- Hf4PtCd, (100) surface slab, ~12 Å slab cut parallel to the {001} planes of the tetragonal parent structure: PW91 E_vac − EF 4.18 eV
- magnesium gallate (I41/amd), substitutional Ge impurity at the Ga site (GeGa), 1 out of 8: PBE+D3(BJ) calculated width of the largest electronic gap close to EF 2.526 eV, calculated energy separation between the highest filled and lowest empty states 0.000 eV
- GaAl5P4Sb2 (Cm), Mg substituting for Al (site 3 of 5), 20% Mg: r2SCAN (remark: doubtful) total magnetization of the cell 0.333 μB, maximum spin magnetic moment on a single atom 0.123 μB
- LaCrAsS (P4/nmm): PBEsol DOS within ~0.4 eV of EF 0.296 states/eV per atom, maximum spin magnetic moment on a single atom 2.821 μB
- SrH2 (Fm-3m), (110) surface, 10.4 Å film: LDA CBM depth below vacuum 2.31 eV
- α-quartz GeO2 (P3221), neutral O vacancy, 27-atom cell: PBEsol average outward relaxation of the first-neighbor shell around the defect -0.260 Å, maximum host-atom displacement 0.343 Å
- Mn3Sn (P63/mmc), (0001) surface, film 6.5 angstroms in thickness: LDA magnetic moment 1.52 μB/atom
- ordered TiPtSi0.25Ge0.75 (P-43m): PBEsol (remark: doubtful) ⟨ε∞⟩ 18.93, isotropically averaged refractive index n(λ → ∞) 4.350
- ScGaAlN3 (P3m1): mBJ calculated width of the largest electronic gap close to EF 3.678 eV, calculated energy separation between the highest filled and lowest empty states 3.678 eV
- Fe2Ni3Al5 (C2/m): PET-OMat-S (machine-learned potential) lowest optical phonon frequency at Γ (imaginary shown as negative) 131.1 cm⁻¹
- Ag9In2Sn (P-3m1), substitutional Hg impurity at the In site (HgIn), 16.7% Hg doping: PBEsol lattice parameter a 5.861 Å, lattice parameter c 7.201 Å, average bond length at the dopant site (12 nearest neighbors) 2.937 Å, atomic volume change ΔΩ/Ω0 -0.174 %
- ordered W0.5Mo0.5Te2 (Pmmn), 2D slab, thickness 1 layer: rev-vdW-DF2 CBM depth below vacuum 3.89 eV